First-principles data

1. InGaZnO4 (IGZO) [P2/m, no. 10], Hg_Ga, Ga and Zn ordered in rows, charge 0, spin 1/2, about Cs symmetry, nucleus: Hg with 5 O at 2.09 to 2.21 Å, part of the defect, 2.18 Å from the atom with the most spin: DD-PBE0 on HSE06 geometries (remark: the isotropic part lacks core polarization) isotropic ¹⁹⁹Hg hyperfine coupling a -1913 MHz, axial ¹⁹⁹Hg hyperfine coupling b (A∥ = a + 2b) 135 MHz
2. NiAl (nickel monoaluminide) [Pm-3m, no. 221], unsupported (111) film with a thickness of 0.41 nm, made, 5 atomic layers, both faces Al-terminated: RPBE on rescaled r2SCAN geometries (remark: not checked against measurements) per-atom excess energy E_exc vs. bulk (0 K, extra atoms vs. Al metal) 0.477 eV atom⁻¹, surface energy per nominal area at 0 K (excess atoms referenced to Al metal) 1.30 J/m²
3. gas-phase dissociative electron attachment e⁻ + SnMe(NH2)3 → SnMe(NH2)2⁻ + NH2: CCSD(T)//ωB97X-D3(BJ) (remark: not checked against measurements) Eth (thermochemical, 0 K) 1.36 eV
4. Ce-doped t-Hf0.5Zr0.5O2 (P42/nmc, 3.12% Ce on cation sites), stress-free, one quasi-random Zr16Hf15CeO64 cell: r2SCAN meta-GGA smallest of the three pseudocubic lattice parameters 5.087 Å, middle pseudocubic lattice parameter 5.088 Å, longest pseudocubic lattice constant 5.223 Å